Calculations on Te substituting for Se in CoSe [P-3m1] (1 in 18) with r2SCAN+rVV10+SOC yield a D(E) averaged from about 0.4 eV below to about 0.4 eV above E_F of 0.936 states/eV per atom.
With r2SCAN+D3(BJ), we obtain for a 2D form of ordered GaTe0.375Se0.625 [#8] (2 layers) a mean nearest-neighbour distance of 2.481 Å, a height difference Δz between the highest and lowest atoms of 13.16 Å and an average interlayer spacing of 8.221 Å.
With DFT (PBEsol), we obtain for D019 Mn3Ga [#194] (remark: not the ground state) a D(E) averaged from about 0.4 eV below to about 0.4 eV above E_F of 1.365 states/eV per atom, a degree of spin polarisation around E_F of 47.73 % and a maximum atom-resolved spin moment of 1.034 μ_B. When Mn3Ga (P63/mmc) is measured, the ordered moment is 2.4 μB (D0_19, for Mn).
With DFT (r2SCAN), we obtain for an arsenic-on-silicon substitution (As_Si) (next to 4 Hf, 2 Si and 3 Zr) in ordered Hf0.5Zr0.5Si [#38] (1 in 12) a substitution energy of 0.48 eV.
Calculations on a neutral N vacancy (site 3 of 4) in Sn3Ge2SiN8 [R3m] (56-atom cell) with DFT (PBEsol) (remark: doubtful: the moment doesn't fit the electron count, so bands are partly filled on this k-mesh) yield a calculated widest gap in the density of states around E_F of 0.682 eV and a calculated E_LUMO − E_HOMO of 0.000 eV.
With PET-OMAD-S (machine-learned potential), we obtain for Ag3Au5Sn [#44] a Hill-averaged shear modulus G_H of 21.48 GPa, a VRH Young's modulus of 60.95 GPa, a highest Γ-point phonon frequency of the simulation cell of 142.4 cm^-1, a formation energy referenced to the I4/mmm phases of Ag8Sn and Au8Sn of -33.24 meV per atom, a ν (Hill average) of 0.419 and a polycrystalline longitudinal sound velocity of 3.190 km s⁻¹.
With DFT (r2SCAN), we obtain for a (11-20) surface slab of MnCuGa (about 8 Å thick, with Ni for the outermost Cu) a D(E) averaged from about 0.2 eV below to about 0.2 eV above E_F of 0.507 states/eV per atom, a degree of spin polarisation around E_F of -39.73 % and a maximum atom-resolved spin moment of 4.019 μ_B.
With DFT (PBEsol), we obtain for a boron-on-carbon substitution (B_C) in Ti3AlC2 [#194] (1 in 16) a substitution energy of 1.46 eV.
Calculations on a neutral vacancy on the tungsten sublattice (V_W) (site 2 of 3) in Ta2NbW5 [#25] (32-atom cell) with hybrid DFT (HSE06) yield a D(E) averaged from about 0.4 eV below to about 0.4 eV above E_F of 0.633 states/eV per atom.
Calculations on ordered SrAl0.75In0.25 [#6] with PET-OMat-S (machine-learned potential) yield a bulk elastic modulus of 21 GPa.
With WC, we obtain for a titanium-on-zirconium substitution (Ti_Zr) in Zr3Zn3N [#227] (1 in 12) (remark: doubtful: it includes the strain energy of another functional's geometry) a substitution energy of 0.20 eV.
With DFT (r2SCAN), we obtain for the CrSbSe (001) surface [#198] (9.4 Å film) a magnetization M of 1.00 μ_B/atom.
With DFT (PBEsol), we obtain for Zr substituting for Ta in TaNbWMo [Cmm2] (1 in 9) a substitution energy of 0.66 eV.
With DFT (r2SCAN), we obtain for the KRuO3 (10-11) surface [#166] (13.4 Å film) a WF of 3.24 eV.
Calculations on a lutetium-on-niobium substitution (Lu_Nb) (site 2 of 2) in NbSe2 [#194] (1 in 12) with rVV10 yield a substitution energy of -0.54 eV.
Calculations on Ca2YAg [P4mm] with DFT (PBEsol) (remark: without LO-TO splitting) yield a maximum zone-center phonon frequency (no LO-TO splitting) of 160 cm^-1.